First-principles data

Within HSE06, As_Al in γ-TiAl in P4/mmm, tetragonal (1/16 substitution) is found to have an electronic density of states near the Fermi level (within about 0.4 eV) of 0.540 states/eV per atom.
Within WC, Nb₂V₃Al in R3̄m, rhombohedral is found to have an electronic density of states near the Fermi level (within about 0.4 eV) of 1.114 states/eV per atom.
Pb_Al (site 1 of 3) in WAl₅ in P6₃22, hexagonal (1/40 substitution) was studied in HSE06, where its electronic density of states near the Fermi level (within about 0.4 eV) equals 0.164 states/eV per atom.
SrAs₃ in C2/m, monoclinic was studied in rMS-RPBEl, where its electronic density of states near the Fermi level (within about 0.4 eV) equals 0.102 states/eV per atom.
Zr substituting for Ta (next to 3 Mo and 11 Ta) in Ta6Mo in R-3m (1 in 24) was studied in PBEsol, where its electronic density of states near the Fermi level (within about 0.4 eV) equals 1.194 states/eV per atom.
Mn₃FeB₃C in Pm, monoclinic was studied in LDA, where its electronic density of states near the Fermi level (within about 0.4 eV) equals 0.767 states/eV per atom, its near-EF spin polarization equals -12.01 % and its maximum spin magnetic moment on a single atom equals 1.802 μB.
Within r2SCAN+SOC, D0c Pt₃Al is found to have an electronic density of states near the Fermi level (within about 0.4 eV) of 0.499 states/eV per atom.
Neutral Pt_Se (next to 2 Sn and 1 Ti) in TiSn₂PtSe₈ in P2/m, monoclinic (24-atom supercell) was studied in rev-vdW-DF2, where its electronic density of states near the Fermi level (within about 0.4 eV) equals 0.259 states/eV per atom.
Within LAK, Ru7Rh5 in P3m1 is found to have an electronic density of states near the Fermi level (within about 0.4 eV) of 1.009 states/eV per atom.
Within HSE06, Sr_Ca in CaMg₄Au₂ in P4₂/mnm, tetragonal (1/4 substitution) is found to have an electronic density of states near the Fermi level (within about 0.4 eV) of 0.342 states/eV per atom.
Within r2SCAN, PtSbS in P2₁3, cubic is found to have an electronic density of states near the Fermi level (within about 0.4 eV) of 0.405 states/eV per atom.
Within vdW-DF2, P substituting for As (site 1 of 3) in CuGe3As4 in Pmn21 (1 in 16) is found to have an electronic density of states near the Fermi level (within about 0.4 eV) of 0.260 states/eV per atom.